DFT results

Q: What does r2SCAN molecular dynamics give for the recoil ejection of O from the surface of non-crystalline Si2N2O carrying NH2 (1.7 per nm²), OH (3.4 per nm²) and NH (3.4 per nm²) (kick along the outward normal to the O atom, which has 2 O-Si bonds to the surface and lies 2.79 Å below the highest atom, 1.18 nm² cell at 0 K, one trajectory after a recoil of 17.06 eV) (remark: a learned potential made the glass)?
A: The upward displacement of the O atom at 3.79 fs is 0.54 Å, the upward displacement of the O atom at 7.83 fs is 1.07 Å, the upward displacement of the O atom at 11.72 fs is 1.51 Å, the upward displacement of the O atom at 17.81 fs is 2.02 Å, the upward displacement of the O atom at 25.45 fs is 2.54 Å and the upward displacement of the O atom at 33.88 fs is 3.04 Å.

Q: What does r2SCAN molecular dynamics give for the recoil ejection of O from the surface of initially bare Ru(10-10), then modified (added O: 1.1 per nm²) (kick along the outward normal to the O atom, which has 3 O-Ru bonds to the surface and is outermost, 0.92 nm² cell at 0 K, one trajectory after a recoil of 6.261 eV)?
A: The upward displacement of the O atom at 6.44 fs is 0.53 Å, the upward displacement of the O atom at 14.37 fs is 1.06 Å, the upward displacement of the O atom at 24.67 fs is 1.57 Å, the upward displacement of the O atom at 37.63 fs is 2.06 Å and the upward displacement of the O atom at 53.37 fs is 2.50 Å.

Task: estimate the r2SCAN molecular dynamics result for the recoil ejection of O from the surface of initially bare Al(110), then modified (added O: 4.4 per nm²) (kick along the outward normal to the O atom, which has 2 O-Al bonds to the surface and is outermost, 0.90 nm² cell at 0 K, one trajectory after a recoil of 10.63 eV).
Answer: upward displacement of the O atom at 4.87 fs 0.54 Å, upward displacement of the O atom at 10.43 fs 1.07 Å, upward displacement of the O atom at 16.18 fs 1.51 Å, upward displacement of the O atom at 25.02 fs 2.03 Å, upward displacement of the O atom at 35.67 fs 2.56 Å and upward displacement of the O atom at 48.05 fs 3.07 Å